Simulation summary

According to hybrid DFT (HSE06), Cl substituting for F in AgF3 [Im-3] (1 in 24) (remark: doubtful: it includes the strain energy of another functional's geometry) has a substitutional energy of 1.26 eV.
According to SCAN, a neutral Rh vacancy in a sheet of RhGaSe3 (20-atom cell) has an electron affinity (EA) of 5.59 eV.
At the hybrid DFT (HSE06) level, a RbHgBr3(001) slab [No. 12] (15.3 Å thick) shows an avg. NN distance r_NN of 2.791 Å, a film thickness (nucleus to nucleus) of 13.30 Å and a minimum distance between any two atoms of 2.552 Å.
At the r²SCAN+SOC level, an ordered InAs0.8Sb0.2(100) slab [No. 44] (6.6 Å thick) (remark: doubtful: it includes the strain energy of another functional's geometry) shows a surface energy per unit area of 0.57 J/m^2.